Simulation summary

LDA gives intermetallic SrCd₂Ga₂ [I4/mmm] a volume of 21.7 Å³/atom.

PBEsol gives In₂PAs [R3̄m] (remark: without LO-TO splitting) a top zone-centre optical mode of 210 cm-1.

rSCAN gives hcp zinc [P6₃/mmc] a theoretical bandgap energy of 0.00 eV. In experiments on it, the band gap is 0 eV (a metal, no gap).

WC gives B3 beryllium sulfide an effective mass of electrons of 0.36 m_0.